DFT results

compound; symmetry; case; functional; remark; result
Sc2Cu2Bi; P4/mbm; (101) surface, 6.7 Å film; r2SCAN meta-GGA; -; "mean distance to the nearest neighbour 2.540 Å; distance between the film's outermost nuclei 5.588 Å; shortest distance between two atoms 2.377 Å"
Ag₂AlF₅; -; thin (010)-oriented layer, ~14 Å thick, indexed on the ordered crystal's axes, outermost F replaced by Cl; GGA-PBEsol; -; "mean distance to the nearest neighbour 2.009 Å; height between the outermost atoms 14.45 Å; distance from a replaced site to the nearest atom of the rest of the film 2.320 Å"
RbCrVCl₆(112̄0) slab; No. 149; 12.4 Å thick; r2SCAN meta-GGA; -; "mean distance to the nearest neighbour 2.449 Å; distance between the film's outermost nuclei 11.97 Å; shortest distance between two atoms 2.262 Å"
Y₅Bi₄Se(110) slab; No. 87; 6.9 Å thick; r2SCAN meta-GGA; -; "mean distance to the nearest neighbour 3.006 Å; distance between the film's outermost nuclei 5.802 Å; shortest distance between two atoms 2.818 Å"
In3Ga2PSb4; R3m; (11-20) surface, 8.8 Å film; r2SCAN meta-GGA; -; "mean distance to the nearest neighbour 2.641 Å; distance between the film's outermost nuclei 7.744 Å; shortest distance between two atoms 2.380 Å"
Ga₃Bi(101̄0) slab; No. 194; 11.4 Å thick; GGA-PBEsol; -; "mean distance to the nearest neighbour 2.868 Å; distance between the film's outermost nuclei 9.352 Å; shortest distance between two atoms 2.804 Å"
TaPt4; I4/m; (001) surface, 11.7 Å film; r2SCAN meta-GGA; -; "mean distance to the nearest neighbour 2.708 Å; distance between the film's outermost nuclei 9.732 Å; shortest distance between two atoms 2.635 Å"
CoNi₂Si₆(100) slab; No. 12; 3.8 Å thick; r2SCAN meta-GGA; -; "mean distance to the nearest neighbour 2.279 Å; distance between the film's outermost nuclei 2.065 Å; shortest distance between two atoms 2.257 Å"
SrVCoP₂(100) slab; No. 119; 3.8 Å thick; GGA-PBEsol; -; "mean distance to the nearest neighbour 2.370 Å; distance between the film's outermost nuclei 4.330 Å; shortest distance between two atoms 2.170 Å"
TaRu₃Al₂(110) slab; No. 123; 8.7 Å thick; r2SCAN meta-GGA; -; "mean distance to the nearest neighbour 2.588 Å; distance between the film's outermost nuclei 6.593 Å; shortest distance between two atoms 2.549 Å"
CsPbBiCl₆(112̄0) slab; No. 149; 7.3 Å thick; HSE06 hybrid DFT; -; "mean distance to the nearest neighbour 2.719 Å; distance between the film's outermost nuclei 6.248 Å; shortest distance between two atoms 2.504 Å"
Fr2RbLuF6; Fm-3m; (110) surface, 6.8 Å film; HSE06 hybrid DFT; -; "mean distance to the nearest neighbour 2.360 Å; distance between the film's outermost nuclei 5.421 Å; shortest distance between two atoms 2.099 Å"
FeCo₃Pd₂(112̄0) slab; No. 156; 5.2 Å thick; GGA-PBEsol; -; "mean distance to the nearest neighbour 2.399 Å; distance between the film's outermost nuclei 4.182 Å; shortest distance between two atoms 2.284 Å"
InAl4As4Sb; R3m; (11-20) surface, 4.1 Å film; HSE06 hybrid DFT; -; "mean distance to the nearest neighbour 2.441 Å; distance between the film's outermost nuclei 2.940 Å; shortest distance between two atoms 2.391 Å"
TaNbInC; P-6m2; (11-20) surface, 7.9 Å film; r2SCAN meta-GGA; -; "mean distance to the nearest neighbour 2.335 Å; distance between the film's outermost nuclei 6.444 Å; shortest distance between two atoms 2.062 Å"
FeIr₂Pd(112̄0) slab; No. 166; 5.4 Å thick; GGA-PBEsol; -; "mean distance to the nearest neighbour 2.499 Å; distance between the film's outermost nuclei 4.210 Å; shortest distance between two atoms 2.450 Å"
Mg8PdAu2; Immm; (001) surface, 18.7 Å film; r2SCAN meta-GGA; -; "mean distance to the nearest neighbour 2.782 Å; distance between the film's outermost nuclei 16.91 Å; shortest distance between two atoms 2.646 Å"
BeCd₃S₄(100) slab; No. 121; 5.6 Å thick; HSE06 hybrid DFT; -; "mean distance to the nearest neighbour 2.218 Å; distance between the film's outermost nuclei 5.357 Å; shortest distance between two atoms 2.021 Å"
CrMnCoSi(110) slab; No. 216; 5.9 Å thick; GGA-PBEsol; doubtful; "mean distance to the nearest neighbour 2.388 Å; distance between the film's outermost nuclei 4.103 Å; shortest distance between two atoms 2.346 Å"
InAl3P4; Cm; (010) surface, 3.9 Å film; HSE06 hybrid DFT; -; "mean distance to the nearest neighbour 2.317 Å; distance between the film's outermost nuclei 2.713 Å; shortest distance between two atoms 2.293 Å"
Ba3Pd2Ga2; Immm; (100) surface, 6.5 Å film; r2SCAN meta-GGA; -; "mean distance to the nearest neighbour 2.861 Å; distance between the film's outermost nuclei 4.655 Å; shortest distance between two atoms 2.420 Å"
Ni₅Zn₂As(100) slab; No. 139; 7.2 Å thick; r2SCAN meta-GGA; -; "mean distance to the nearest neighbour 2.395 Å; distance between the film's outermost nuclei 5.691 Å; shortest distance between two atoms 2.293 Å"
NbTeSeI2; C2/m; sheet, 1 layer; HSE06+D3; -; "mean distance to the nearest neighbour 2.694 Å; height between the outermost atoms 4.779 Å; lattice constant a 7.149 Å; lattice constant b 12.25 Å"
HfZrN2; P-6m2; (11-20) surface, 9.4 Å film; r2SCAN meta-GGA; -; "mean distance to the nearest neighbour 2.170 Å; distance between the film's outermost nuclei 7.919 Å; shortest distance between two atoms 2.062 Å"
Ir₃RhIn₄(100) slab; No. 139; 11.4 Å thick; r2SCAN meta-GGA; -; "mean distance to the nearest neighbour 2.728 Å; distance between the film's outermost nuclei 9.595 Å; shortest distance between two atoms 2.648 Å"
Sr3Al2SnGe; Imm2; (100) surface, 10.8 Å film; r2SCAN meta-GGA; -; "mean distance to the nearest neighbour 2.917 Å; distance between the film's outermost nuclei 9.564 Å; shortest distance between two atoms 2.439 Å"
SrPtGa₃(100) slab; No. 107; 10.9 Å thick; r2SCAN meta-GGA; -; "mean distance to the nearest neighbour 2.671 Å; distance between the film's outermost nuclei 9.234 Å; shortest distance between two atoms 2.491 Å"
MoNiCu(112̄0) slab; No. 187; 4.1 Å thick; r2SCAN meta-GGA; -; "mean distance to the nearest neighbour 2.515 Å; distance between the film's outermost nuclei 2.671 Å; shortest distance between two atoms 2.515 Å"
ZrTi₂Se₆; No. 12; free-standing 2D crystal, 2L; r²SCAN+D3(BJ); -; "mean distance to the nearest neighbour 2.565 Å; height between the outermost atoms 9.441 Å; mean spacing of the layers 6.284 Å"
BaAgGaGe₂(100) slab; No. 119; 4.6 Å thick; r2SCAN meta-GGA; -; "mean distance to the nearest neighbour 2.727 Å; distance between the film's outermost nuclei 2.528 Å; shortest distance between two atoms 2.519 Å"
Fe₂Co₂Ge(0001) slab; No. 166; 4.1 Å thick; r2SCAN meta-GGA; -; "mean distance to the nearest neighbour 2.329 Å; distance between the film's outermost nuclei 3.115 Å; shortest distance between two atoms 2.303 Å"
Ru₂Co₂NiAl₅(112̄0) slab; No. 166; 8.2 Å thick; GGA-PBEsol; -; "mean distance to the nearest neighbour 2.458 Å; distance between the film's outermost nuclei 6.378 Å; shortest distance between two atoms 2.416 Å"